Calculated properties

At the HSE06 on r²SCAN geometries level, an O atom (bonded to 2 In and 1 Ga; 1.81 Å from the defect) at an O vacancy (charge +2; the missing O was bonded to 1 In, 1 Ga and 1 Zn; nearest metals In at 1.9 Å, Zn at 2.0 Å, Ga at 2.5 Å, Ga at 3.1 Å and Ga at 3.3 Å) in a-InGaZnO4 (cooling rate 270 K/ps) (remark: such values missed their lab check; a learned potential made the glass) shows a C_Q (e²qQ/h) of ¹⁷O of 6.07 MHz.